r²SCAN+rVV10 run on amorphous WO3 with 4.1 OH per nm² (a model of tungsten's native oxide), carrying the product of O-H* + MoCp2H2 → O-MoH2(C5H5)* + CpH, reaction MoH2(C5H5)* + H2 → MoH3(C5H5)* + H* (with that H on an atom that held the fragment), surface cell area 1.46 nm² (remark: an unconfirmed saddle; one patch of a glass that a learned potential made) finished: transition-state Bader charge of the reacting O atom = -1.12 e, transition-state Bader charge of the reacting Mo atom = 1.71 e
r²SCAN+rVV10 run on amorphous SiO2 with 4.1 OH per nm², reaction O-H* + Ru(tmm)(CO)3 → O-Ru(CO)3(tmm·H)* (Ru(tmm)(CO)3 = tricarbonyl(trimethylenemethane)ruthenium) at a full inhibitor layer of (dimethylamino)dimethyl(3,3,3-trifluoropropyl)silane (bound by SiMe2(C2H4CF3)(NMe2) + H* → SiC5H10F3* + C2H7N; 2.1 per nm²), less one molecule per cell,, 1.45 nm² cell (remark: one patch of a glass that a learned potential made; the slab has a lower form) finished: transition-state Bader charge of the reacting O atom = -1.50 e, transition-state Bader charge of the reacting H atom = 0.31 e, transition-state Bader charge of the reacting Ru atom = 0.98 e, transition-state Bader charge of the reacting C atom = -0.20 e
r²SCAN+rVV10 run on a-Al2O3 with an OH site density of 7.2 sites/nm², reaction O-H* + MoO2Cl2 → O-MoO2Cl* + HCl at a full inhibitor layer of butylsilane (bound by SiH3(nBu) + H* → SiC4H11* + H2; 2.7 per nm²), surface cell area 1.11 nm² (remark: one patch of a glass that a learned potential made; the slab has a lower form) finished: transition-state Bader charge of the reacting O atom = -1.49 e, transition-state Bader charge of the reacting H atom = 0.49 e, transition-state Bader charge of the reacting Mo atom = 2.60 e, transition-state Bader charge of the reacting Cl atom = -0.58 e
r²SCAN+rVV10 run on amorphous InGaZnO4 with 6.9 OH per nm², reaction Ru(tmm)(CO)3 → Ru(tmm)(CO)2* + CO (Ru(tmm)(CO)3 = tricarbonyl(trimethylenemethane)ruthenium) at a full inhibitor layer of aniline (bound by aniline + OH* → C6H6N* + H2O; 4.3 per nm²), less one molecule per cell,, 1.16 nm² cell (remark: one patch of a glass that a learned potential made; the slab has a lower form) finished: transition-state Bader charge of the reacting O atom = -1.22 e, transition-state Bader charge of the reacting Ru atom = 0.89 e, transition-state Bader charge of the reacting C atom = 1.11 e
r²SCAN+rVV10 run on HfO2(-111) (monoclinic, hydroxylated, terminal OH 2.3/nm², bridging OH 2.3/nm²), reaction Mo(CO)6 → Mo(CO)5* + CO, surface cell area 1.31 nm² finished: transition-state Bader charge of the reacting O atom = -1.26 e, transition-state Bader charge of the reacting Mo atom = 1.48 e, transition-state Bader charge of the reacting C atom = 1.13 e
r²SCAN+rVV10 run on wurtzite CoO(0001) with 5.7 bridging OH per nm² (a model of cobalt's native oxide), carrying the product of Mo(CO)6 → Mo(CO)5* + CO, reaction Mo(CO)5* + H2 → Mo(CO)5(H2) (which leaves the surface), 1.40 nm² cell finished: transition-state Bader charge of the reacting O atom = -1.24 e, transition-state Bader charge of the reacting Mo atom = 1.42 e
r²SCAN+rVV10 run on bare TiN(100), reaction [C4H7O]* + Mo(CO)6 → [C4H7O]Mo(CO)5* + CO at a full inhibitor layer of butanal (bound by butanal → C4H7O* + ½ H2; 5.6 per nm²), 1.78 nm² cell (remark: an unconfirmed saddle) finished: transition-state Bader charge of the reacting O atom = -1.24 e, transition-state Bader charge of the reacting Mo atom = 1.45 e, transition-state Bader charge of the reacting C atom = 1.15 e
r²SCAN+rVV10 run on 4H-SiC(0001), with one OH on each top Si atom, reaction O-H* + HfCp(NMe2)3 → O-Hf(NMe2)3* + CpH (HfCp(NMe2)3 = (cyclopentadienyl)tris(dimethylamido)hafnium), 0.98 nm² cell (remark: on the hexagonally stacked one of this polytype's two terraces; the saddle may be that of another motion) finished: transition-state Bader charge of the reacting O atom = -1.58 e, transition-state Bader charge of the reacting H atom = 0.18 e, transition-state Bader charge of the reacting Hf atom = 2.37 e
r²SCAN+rVV10 run on ZnO(0001) (wurtzite, hydroxylated, bridging OH 5.6/nm²), reaction O-[C3H9Si]* + HfCl4 → O-HfCl3* + [C3H9Si]Cl at a full inhibitor layer of (dimethylamino)trimethylsilane (bound by SiMe3(NMe2) + H* → SiC3H9* + C2H7N; 2.8 per nm²), less one molecule per cell,, surface cell area 1.44 nm² (remark: an unconfirmed saddle; the polar slab has an unscreened field) finished: transition-state Bader charge of the reacting O atom = -1.31 e, transition-state Bader charge of the reacting Si atom = 2.95 e, transition-state Bader charge of the reacting Hf atom = 2.55 e, transition-state Bader charge of the reacting Cl atom = -0.74 e
r²SCAN+rVV10 run on rutile SnO2(110) with 4.7 nm⁻² terminal OH and 4.7 nm⁻² bridging OH, reaction O-H* + MoO2Cl2 → O-MoO2Cl* + HCl, surface cell area 1.29 nm² (remark: sensitive to the slab's thickness) finished: transition-state Bader charge of the reacting O atom = -1.19 e, transition-state Bader charge of the reacting H atom = 0.47 e, transition-state Bader charge of the reacting Mo atom = 2.64 e, transition-state Bader charge of the reacting Cl atom = -0.51 e
r²SCAN+rVV10 run on clean Ru(0001) surface, reaction [C6H6O3P]* + Ru(tmm)(CO)3 → [C6H6O3P]Ru(tmm)(CO)2* + CO (Ru(tmm)(CO)3 = tricarbonyl(trimethylenemethane)ruthenium) at a full inhibitor layer of phenylphosphonic acid (bound by PhPO3H2 → PC6H6O3* + ½ H2; 1.9 per nm²), surface cell area 1.57 nm² finished: transition-state Bader charge of the reacting O atom = -1.41 e, transition-state Bader charge of the reacting Ru atom = 0.89 e, transition-state Bader charge of the reacting C atom = 1.09 e
r²SCAN+rVV10 run on Cu2O(100) with 5.6×10¹⁴ cm⁻² bridging OH (copper native oxide model), reaction O-H* + HfCl4 → O-HfCl3* + HCl at a full inhibitor layer of acetylacetone (enol) (bound by Hacac + OH* → C5H7O2* + H2O; 2.8 per nm²), less one molecule per cell,, surface cell area 1.43 nm² (remark: the inhibitors move aside, over an unknown barrier) finished: transition-state Bader charge of the reacting O atom = -1.23 e, transition-state Bader charge of the reacting H atom = 0.44 e, transition-state Bader charge of the reacting Hf atom = 2.53 e, transition-state Bader charge of the reacting Cl atom = -0.53 e
r²SCAN+rVV10 run on disordered RuO2 layer on Ru(0001), with 3.8 OH per nm² (a model of ruthenium's native oxide), reaction O-H* + Hf(NMe2)4 → O-Hf(NMe2)3* + HNMe2 (Hf(NMe2)4 = tetrakis(dimethylamido)hafnium) at a full inhibitor layer of pyridine (bound by pyridine → pyridine*; 1.9 per nm²), surface cell area 1.57 nm² (remark: one patch of a glass that a learned potential made; the reference layer relaxed to a lower form) finished: transition-state Bader charge of the reacting O atom = -1.07 e, transition-state Bader charge of the reacting H atom = 0.57 e, transition-state Bader charge of the reacting Hf atom = 2.54 e, transition-state Bader charge of the reacting N atom = -1.21 e
r²SCAN+rVV10 run on amorphous Ta2O5 with 4.7 OH/nm² after Mo(cht)(CO)3 → Mo(cht)(CO)2* + CO, reaction Mo(cht)(CO)2* + H2 → Mo(cht)(CO)2(H2) (which leaves the surface), surface cell area 1.27 nm² (remark: one patch of a glass that a learned potential made; the slab has a lower form) finished: transition-state Bader charge of the reacting O atom = -1.24 e, transition-state Bader charge of the reacting Mo atom = 1.42 e
r²SCAN+rVV10 run on amorphous MoO3, OH coverage 4.1 nm⁻² (native MoOx model), reaction [C4H10O3P]* + Ru(tmm)(CO)3 → [C4H10O3P]Ru(tmm)(CO)2* + CO (Ru(tmm)(CO)3 = tricarbonyl(trimethylenemethane)ruthenium) at a full inhibitor layer of butylphosphonic acid (bound by BuPO3H2 + OH* → PC4H10O3* + H2O; 3.4 per nm²), surface cell area 1.46 nm² (remark: an unconfirmed saddle; one patch of a glass that a learned potential made) finished: transition-state Bader charge of the reacting O atom = -1.51 e, transition-state Bader charge of the reacting Ru atom = 0.90 e, transition-state Bader charge of the reacting C atom = 1.15 e
r²SCAN+rVV10 run on Mo(110)-(2×1)-O (0.5 ML, threefold hollow sites), reaction MoCl5 → MoCl4* + Cl* at a full inhibitor layer of butanethiol (bound by BuSH → C4H9S* + ½ H2; 5.0 per nm²), less one molecule per cell,, surface cell area 1.82 nm² (remark: an unconfirmed saddle; the reference layer relaxed to a lower form) finished: transition-state Bader charge of the reacting O atom = -1.06 e, transition-state Bader charge of the reacting Cl atom = -0.61 e
r²SCAN+rVV10 run on clean Pt(111) surface, reaction [C2H3O2]* + Ru(tmm)(CO)3 → [C2H3O2]Ru(tmm)(CO)2* + CO (Ru(tmm)(CO)3 = tricarbonyl(trimethylenemethane)ruthenium) at a full inhibitor layer of acetic acid (bound by AcOH → C2H3O2* + ½ H2; 7.2 per nm²), surface cell area 1.67 nm² (remark: an unconfirmed saddle) finished: transition-state Bader charge of the reacting O atom = -1.23 e, transition-state Bader charge of the reacting Ru atom = 0.91 e, transition-state Bader charge of the reacting C atom = 1.12 e
r²SCAN+rVV10 run on pristine cubic TaN(100), distorted, reaction EtOH → OEt* + H* (by O-H scission, on the surface's metal atoms; EtOH = ethanol), surface cell area 1.54 nm² (remark: a structure isn't fully relaxed; the ideal slab's distortion is peculiar to this cell) finished: transition-state Bader charge of the reacting O atom = -1.12 e, transition-state Bader charge of the reacting H atom = 0.09 e